Computed values

interstitial O atom near the interface of a SiO2 layer on Si(110), 0.3 Å into the Si from interface 1, bonded to 3 Si at charge +2, bonded to 2 Si at charge 0
functional: TASK
remark: one site in one model; shallow levels aren't counted
stable charge across the gap of Si: 0.00 e